1. indium monobromide in Pm-3m: GLLB-SC electron effective mass 0.21 m_0
2. RhNi2Cu2Al5 in P4mm: PBEsol+SOC DOS within ~0.2 eV of EF 0.350 states/eV per atom
3. La2Zr2S7 in Fd-3m: hybrid DFT (HSE06) theoretical direct band gap 2.293 eV
4. CoNi6Cu5 in Immm: DFT (PBEsol) DOS within ~0.4 eV of EF 1.181 states/eV per atom, electron spin polarization in an energy window around EF -45.68 %, largest local spin magnetic moment μ_spin 1.764 Bohr magnetons
5. CaHF in P4/nmm: hybrid DFT (HSE06) median photon energy hν for optical transitions 11.01 eV, relative energy vs. F-43m ordering -8.234 meV atom⁻¹
6. LaNiCoSn2 in P4/nmm: DFT (PBEsol) theoretical energy gap 0.00 eV
7. CuAl5 in P-3m1: rev-vdW-DF2 theoretical energy gap 0.00 eV
8. TaWMoN3 in R3: DFT (r2SCAN) length of lattice vector a 4.970 Å, c-axis lattice parameter 17.35 Å, mass density 13.50 g/cm³, mean nearest-neighbour distance 2.186 Å, minimum distance from N to its nearest neighbors 2.180 Å, d_max from N to its first coordination shell 2.219 Å